First-principles data

Compound & Symmetry & System & Functional & Remark & Result & observed \\
\hline
Cd2Te5Zn3 & No. 119 & - & HSE06 & - & calculated bandgap 1.85 eV & Cd0.4Zn0.6Te (alloy, zincblende, F-43m): optical gap = 1.7 eV (film, direct, thermally evaporated, annealed at 400 C in Ar, UV-VIS-NIR spectroscopy) \\
MgSi2SrZn2 & No. 12 & - & HSE06 & - & average DOS within approximately ±0.4 eV of the Fermi level 0.126 states/eV per atom & - \\
Ge2Ni3Pt & No. 99 & - & PBEsol & - & average DOS within approximately ±0.2 eV of the Fermi level 0.232 states/eV per atom; orientationally averaged unscreened plasma frequency 3.147 eV; intraband plasma frequency ωp (E ∥ ab) 3.315 eV; Drude plasma energy ħω_p along the c axis 2.783 eV; ⟨ρλ⟩ (orientational average) 25.30 10⁻¹⁶ Ω m²; ρλ perpendicular to the c-axis 21.96 10⁻¹⁶ Ω m² & - \\
Ag2HgS3SiTe & No. 8 & - & r²SCAN+D3(BJ)-ATM & - & mean atomic volume 23.9 Å3/atom & - \\
SbSc2Te & No. 166 & - & SOGGA & - & ρλ perpendicular to the c-axis 15.61 10⁻¹⁶ Ω m²; c-axis resistivity–mean free path product 16.57 10⁻¹⁶ Ω m² & - \\
ZrAuAl & P63/mmc & -1.5% uniaxial strain along [11-20] & HSE06 & - & average DOS within approximately ±0.2 eV of the Fermi level 0.352 states/eV per atom; strain-induced change in total energy 2.602 meV atom⁻¹; axial stress under uniaxial loading (tensile positive) -3.279 GPa & - \\
HfMo4Ta & No. 65 & - & r2SCAN & - & mean atomic volume 16.7 Å3/atom & - \\
PbSiTi10 & No. 12 & - & PET-OMAD-S (machine-learned potential) & - & shear modulus (VRH average) 33.69 GPa; isotropic Young's modulus in the Voigt–Reuss–Hill (VRH) scheme 91.97 GPa; maximum zone-centre phonon frequency ω_max of the modelled cell 274.9 cm⁻¹; excess enthalpy over a mechanical mixture of Cmmm Ti5Si and Cmmm Ti5Pb 20.14 meV atom⁻¹; VRH Poisson's ratio 0.365; polycrystalline longitudinal elastic wave velocity vl 5.166 km/s & - \\
Ca2CoO3 & No. 164 & - & r2SCAN & - & net spin moment 0.50 μ_B/atom & - \\
Al2N4ZnZr & No. 6 & - & HSE06 & - & calculated density 4.614 g/cc; mean nearest-neighbor separation 1.921 Å; unit cell dimension a 5.292 Å; lattice parameter b 3.284 Å; lattice constant c 5.521 Å; conventional unit-cell parameter β 90.46 degrees & - \\
F2O3Sr2Zr & No. 129 & - & r2SCAN & without LO-TO splitting & highest optical phonon frequency at Γ 757 cm⁻¹ & - \\
IrRhPt10 & C2/m & +3% biaxial strain in the (001) plane & r2SCAN & - & average DOS within approximately ±0.4 eV of the Fermi level 1.481 states/eV per atom; mean in-plane stress (negative in compression) 6.585 GPa & - \\
Mg5ZnS2Se2Te2 & P1 & - & r2SCAN & - & ΔHf -1.26 eV atom⁻¹ & - \\
GaSSeTl & No. 160 & - & r²SCAN+D4 & - & ΔHf -0.45 eV atom⁻¹ & - \\
Al5P2AsSb2 & R3m & - & PET-MAD-S 1.6 (machine-learned potential) & - & second-order elastic constant C44 32.93 GPa; VRH Poisson's ratio 0.266; Vickers hardness (empirical model) 5.357 GPa; polycrystalline longitudinal elastic wave velocity vl 5.632 km/s; vt (polycrystal) 3.181 km/s; Debye temperature ΘD from the average sound velocity 363.2 K & - \\
AsCuSeSi & No. 160 & - & PBEsol & - & average DOS within approximately ±0.2 eV of the Fermi level 0.121 states/eV per atom & - \\